Computed values

NbMo [P4/nmm], (100) surface, 9.0 Å film by PET-OMAD-S (machine-learned potential) -> surface energy 2.63 J/m²